low-density a-InGaZnO4 (ρ = 5.24 g/cm³), In atom (bonded to 5 O at 2.01 to 2.48 Å), defect-free, quenched sample 6; r²SCAN with semicore states (remark: such values missed their lab check, which had only other elements; a learned potential made the glass); quadrupole coupling C_Q of ¹¹⁵In 436 MHz